First-principles data

Ca4Pd2PtAg (space group R-3m) was studied in DFT-r2SCAN, where its main component V_zz of the EFG tensor at Pd equals -0.29 ×10²¹ V/m², its Pd quadrupolar asymmetry parameter η_Q equals 0.00, its unsigned quadrupole coupling constant (QCC) of Pd equals 4.68 MHz, its highest Pd NQR frequency equals 1.40 MHz, its main component V_zz of the EFG tensor at Ag equals -0.06 ×10²¹ V/m² and its Ag quadrupolar asymmetry parameter η_Q equals 0.00.
Within DFT-r2SCAN, Mg2Rh2B (space group Cmmm, No. 65) is found to have a main component V_zz of the EFG tensor at Mg of -1.14 ×10²¹ V/m², a Mg quadrupolar asymmetry parameter η_Q of 0.28, an unsigned quadrupole coupling constant (QCC) of Mg of 5.48 MHz, a highest Mg NQR frequency of 1.62 MHz, a main component V_zz of the EFG tensor at Rh of -6.57 ×10²¹ V/m² and a Rh quadrupolar asymmetry parameter η_Q of 0.71.
Li5BiS4 (space group Immm, No. 71) was studied in DFT-r2SCAN, where its main component V_zz of the EFG tensor at Bi equals -6.75 ×10²¹ V/m², its Bi quadrupolar asymmetry parameter η_Q equals 0.68, its unsigned quadrupole coupling constant (QCC) of Bi equals 68.9 MHz and its highest Bi NQR frequency equals 11.0 MHz.
K2PbVCl6 (space group P-1, No. 2) was studied in r2SCAN+U+rVV10, where its main component V_zz of the EFG tensor at V equals 0.152 ×10²¹ V/m², its V quadrupolar asymmetry parameter η_Q equals 0.63, its unsigned quadrupole coupling constant (QCC) of V equals 0.192 MHz and its highest V NQR frequency equals 0.039 MHz.
Within DFT-r2SCAN, Zr2MoO4(PO4)2 (space group Pbcn) is found to have a main component V_zz of the EFG tensor at Zr of -5.31 ×10²¹ V/m², a Zr quadrupolar asymmetry parameter η_Q of 0.20, an unsigned quadrupole coupling constant (QCC) of Zr of 22.6 MHz, a highest Zr NQR frequency of 6.73 MHz, a main component V_zz of the EFG tensor at Mo of 1.41 ×10²¹ V/m² and a Mo quadrupolar asymmetry parameter η_Q of 0.43.
Within DFT-r2SCAN, YSc3Zn8 (space group P3m1, No. 156) is found to have a main component V_zz of the EFG tensor at Y of 0.53 ×10²¹ V/m² and an Y quadrupolar asymmetry parameter η_Q of 0.00.
MnScGaS4 (space group Pnma, No. 62) was studied in DFT-r2SCAN, where its main component V_zz of the EFG tensor at Mn equals 2.18 ×10²¹ V/m², its Mn quadrupolar asymmetry parameter η_Q equals 0.99, its unsigned quadrupole coupling constant (QCC) of Mn equals 17.4 MHz, its highest Mn NQR frequency equals 4.60 MHz, its main component V_zz of the EFG tensor at Sc equals 1.17 ×10²¹ V/m² and its Sc quadrupolar asymmetry parameter η_Q equals 0.89.
Within DFT-r2SCAN, Mg5ZrIr6 (space group Cmmm, No. 65) is found to have a main component V_zz of the EFG tensor at Zr of -0.36 ×10²¹ V/m², a Zr quadrupolar asymmetry parameter η_Q of 0.78, an unsigned quadrupole coupling constant (QCC) of Zr of 1.55 MHz and a highest Zr NQR frequency of 0.424 MHz.
Zn3Ga3Al2 (space group P-1, No. 2) was studied in DFT-r2SCAN, where its main component V_zz of the EFG tensor at Al equals -1.01 ×10²¹ V/m², its Al quadrupolar asymmetry parameter η_Q equals 0.26, its unsigned quadrupole coupling constant (QCC) of Al equals 3.59 MHz and its highest Al NQR frequency equals 1.06 MHz.
Mg4In2Ga3 (space group C2/m, No. 12) was studied in DFT-r2SCAN, where its main component V_zz of the EFG tensor at In equals -7.25 ×10²¹ V/m², its In quadrupolar asymmetry parameter η_Q equals 0.70, its unsigned quadrupole coupling constant (QCC) of In equals 135 MHz and its highest In NQR frequency equals 21.6 MHz.
TaVSe3 (space group C2/m, No. 12) was studied in r2SCAN+rVV10, where its main component V_zz of the EFG tensor at Ta equals -20.1 ×10²¹ V/m², its Ta quadrupolar asymmetry parameter η_Q equals 0.67, its unsigned quadrupole coupling constant (QCC) of Ta equals 1539 MHz, its highest Ta NQR frequency equals 314 MHz, its main component V_zz of the EFG tensor at V equals -3.95 ×10²¹ V/m² and its V quadrupolar asymmetry parameter η_Q equals 0.90.
Within r2SCAN+rVV10, W2NCl9 (space group P2_1/c, No. 14) is found to have a main component V_zz of the EFG tensor at N of -3.45 ×10²¹ V/m², a N quadrupolar asymmetry parameter η_Q of 0.23, an unsigned quadrupole coupling constant (QCC) of N of 1.70 MHz and a highest N NQR frequency of 1.38 MHz.
CaPtNpO6 (space group P-31c, No. 163) was studied in DFT-r2SCAN, where its main component V_zz of the EFG tensor at Ca equals -1.62 ×10²¹ V/m², its Ca quadrupolar asymmetry parameter η_Q equals 0.00, its unsigned quadrupole coupling constant (QCC) of Ca equals 1.60 MHz, its highest Ca NQR frequency equals 0.342 MHz, its main component V_zz of the EFG tensor at O equals 10.9 ×10²¹ V/m² and its O quadrupolar asymmetry parameter η_Q equals 0.46.
Within DFT-r2SCAN, AgCrSnSe3 (space group Cmcm, No. 63) is found to have a main component V_zz of the EFG tensor at Sn of -14.7 ×10²¹ V/m² and a Sn quadrupolar asymmetry parameter η_Q of 0.27.
Within DFT-r2SCAN, KLiZn2O3 (space group P42/mnm) is found to have a main component V_zz of the EFG tensor at K of -0.61 ×10²¹ V/m², a K quadrupolar asymmetry parameter η_Q of 0.34, an unsigned quadrupole coupling constant (QCC) of K of 0.895 MHz, a highest K NQR frequency of 0.456 MHz, a main component V_zz of the EFG tensor at Li of 0.147 ×10²¹ V/m² and a Li quadrupolar asymmetry parameter η_Q of 0.54.
Tl2FeRhO6 (space group R3, No. 146) was studied in r2SCAN+U, where its main component V_zz of the EFG tensor at Fe equals 1.13 ×10²¹ V/m², its Fe quadrupolar asymmetry parameter η_Q equals 0.03, its main component V_zz of the EFG tensor at Rh equals -1.88 ×10²¹ V/m² and its Rh quadrupolar asymmetry parameter η_Q equals 0.05.
Ba3ZnIn (space group Cmcm, No. 63) was studied in r2SCAN+rVV10, where its main component V_zz of the EFG tensor at Zn equals -0.43 ×10²¹ V/m², its Zn quadrupolar asymmetry parameter η_Q equals 0.61, its unsigned quadrupole coupling constant (QCC) of Zn equals 1.27 MHz, its highest Zn NQR frequency equals 0.358 MHz, its main component V_zz of the EFG tensor at In equals 1.62 ×10²¹ V/m² and its In quadrupolar asymmetry parameter η_Q equals 0.17.
Within r2SCAN+rVV10, C8H13NO3 (space group P-1, No. 2) is found to have a main component V_zz of the EFG tensor at N of -10.8 ×10²¹ V/m², a N quadrupolar asymmetry parameter η_Q of 0.97, an unsigned quadrupole coupling constant (QCC) of N of 5.31 MHz and a highest N NQR frequency of 5.27 MHz.
Within DFT-r2SCAN, Pd5Ga (space group Cmmm, No. 65) is found to have a main component V_zz of the EFG tensor at Ga of 1.50 ×10²¹ V/m², a Ga quadrupolar asymmetry parameter η_Q of 0.88, an unsigned quadrupole coupling constant (QCC) of Ga of 6.20 MHz and a highest Ga NQR frequency of 3.48 MHz.
Within DFT-r2SCAN, BaPdF5 (space group C2/c, No. 15) is found to have a main component V_zz of the EFG tensor at Ba of -3.51 ×10²¹ V/m², a Ba quadrupolar asymmetry parameter η_Q of 0.12, an unsigned quadrupole coupling constant (QCC) of Ba of 20.1 MHz and a highest Ba NQR frequency of 10.1 MHz.
Within r2SCAN+rVV10, Tl2Ag2ThS4 (space group C2/m) is found to have a main component V_zz of the EFG tensor at Tl of -5.12 ×10²¹ V/m², a Tl quadrupolar asymmetry parameter η_Q of 0.04, a main component V_zz of the EFG tensor at Ag of 0.89 ×10²¹ V/m², an Ag quadrupolar asymmetry parameter η_Q of 0.18, a main component V_zz of the EFG tensor at Th of 17.8 ×10²¹ V/m² and a Th quadrupolar asymmetry parameter η_Q of 0.55.
Within DFT-r2SCAN, Rb2PdF4 (space group P4/mmm) is found to have a main component V_zz of the EFG tensor at Rb of 1.81 ×10²¹ V/m², a Rb quadrupolar asymmetry parameter η_Q of 0.28, an unsigned quadrupole coupling constant (QCC) of Rb of 5.85 MHz, a highest Rb NQR frequency of 2.96 MHz, a main component V_zz of the EFG tensor at F of 14.5 ×10²¹ V/m² and a F quadrupolar asymmetry parameter η_Q of 0.04.
RbEuMnO3 (space group Cmcm, No. 63) was studied in r2SCAN+U, where its main component V_zz of the EFG tensor at Rb equals 4.06 ×10²¹ V/m², its Rb quadrupolar asymmetry parameter η_Q equals 0.14, its unsigned quadrupole coupling constant (QCC) of Rb equals 13.1 MHz, its highest Rb NQR frequency equals 6.57 MHz, its main component V_zz of the EFG tensor at Mn equals -8.21 ×10²¹ V/m² and its Mn quadrupolar asymmetry parameter η_Q equals 0.65.
Y2TiGe2 (space group P4/mbm, No. 127) was studied in DFT-r2SCAN, where its main component V_zz of the EFG tensor at Y equals 0.66 ×10²¹ V/m², its Y quadrupolar asymmetry parameter η_Q equals 0.73, its main component V_zz of the EFG tensor at Ti equals 1.65 ×10²¹ V/m², its Ti quadrupolar asymmetry parameter η_Q equals 0.00, its unsigned quadrupole coupling constant (QCC) of Ti equals 9.86 MHz and its highest Ti NQR frequency equals 2.11 MHz.